Calculated properties

r²SCAN+rVV10 gives La$_2$PS (Pmmn, orthorhombic) a spectral position of the reflectivity minimum of 750 nm and a R at the reflectance dip of 2 %.